Calculated properties

[r²SCAN+rVV10] perovskite-type SrTiO₃ co-doped on the Ti sublattice with 1 In and 1 Nb per 4 formula units, space group P1, fully optimized lattice, most stable atomic arrangement found (remark: not checked against measurements): mean Nb–X distance (X = bonded atom) = 1.975 Å, smallest nearest-neighbor distance around Nb = 1.949 Å, effective number of nearest neighbors around Nb = 5.9, Δr_max(Nb) from the ideal site = 0.04 Å, Δr_max(O) from the ideal site = 0.50 Å